Computed values

compound & symmetry & case & theory & workfunction [eV] \\
\hline
Hf$_{2}$Os$_{3}$Al intermetallic & R$\bar{3}$m, rhombohedral & (0001) facet & r2SCAN & 3.84 \\
thulium platinum silicide TmPt$_{3}$Si$_{2}$ & C2/m, monoclinic & (001) facet & r2SCAN & 3.42 \\
iron cobalt boride FeCoB & Fmmm, orthorhombic & (110) facet & r2SCAN & 4.22 \\
Sc$_{4}$Pd$_{3}$In intermetallic & R$\bar{3}$m, rhombohedral & (01$\bar{1}$8) facet & r2SCAN & 3.74 \\
Ba3Ag4Sn4 & Immm & (411) surface & r2SCAN & 3.39 \\
strontium niobium oxide Sr$_{3}$Nb$_{2}$O$_{7}$ & I4/mmm, tetragonal & (100) facet & r2SCAN & 2.08 \\
CsN$_{2}$O$_{6}$(22$\bar{1}$) slab & C2/c, monoclinic & - & r2SCAN & 6.76 \\
Sr$_{3}$Pt$_{2}$Zn$_{3}$ intermetallic & Cmcm, orthorhombic & (010) facet & r2SCAN & 2.27 \\
Ca2Rh4PtB4 & Fmmm & (010) surface & r2SCAN & 3.29 \\
mercury cadmium chromium oxide Hg$_{12}$Cd$_{11}$CrO$_{24}$ & C2/m, monoclinic & (010) facet & r2SCAN & 3.64 \\
scandium hafnium nitride ScHf$_{5}$N$_{5}$ & C2/m, monoclinic & (101) facet & r2SCAN & 2.59 \\
alpha-ThSi2-type lanthanum disilicide(110) slab & - & - & r2SCAN & 3.55 \\
La3MgO & Pm-3m & (110) surface & r2SCAN+rVV10 & 2.80 \\
zirconium palladium silicide Zr$_{3}$Pd$_{15}$Si$_{2}$ & P4/mmm, tetragonal & (001) facet & r2SCAN & 4.41 \\
LiIrGa intermetallic & P6$_{3}$/mmc, hexagonal & (11$\bar{2}$2) facet & r2SCAN & 3.68 \\
Sr2F5 & Ibam & (110) surface & r2SCAN+rVV10 & 7.06 \\